| crystal | case | theory | remark | net Bader charge of that nitrogen atom [e] |
|---|---|---|---|---|
| a-InGaZnO (In:Ga:Zn = 4:2:3) with one O atom replaced by N | charge 0, with N bonded to Ga at 1.86 Å, Zn at 1.96 Å, Zn at 2.00 Å, In at 2.23 Å | r²SCAN | a learned potential made the glass | -1.28 |